DFT results

LAK on r²SCAN geometries gives an O atom (bonded to 4 In at 2.18 to 2.23 Å) in amorphous In-Ga-Zn oxide (In:Ga:Zn = 3:2:1) (defect-free, quenched sample 8) (remark: such values missed their lab check; a learned potential made the glass) an oxygen-17 quadrupolar coupling C_Q of -1.75 MHz.